Calculated properties

diamond cubic elemental silicon in #227, substitutional Y dopant (YSi), charge 0, spin 1/2, about C1 symmetry, nucleus: Si with 4 Si at 2.35 to 2.36 Å, 5.33 Å from the atom with the most spin | HSE06 hybrid DFT (remark: sensitive to the k-mesh; the isotropic part lacks core polarization) | ²⁹Si principal hyperfine coupling constant (smallest in magnitude): -24.5 MHz | ²⁹Si principal hyperfine coupling constant (intermediate in magnitude): -24.8 MHz | ²⁹Si principal hyperfine coupling constant of largest magnitude: -35.3 MHz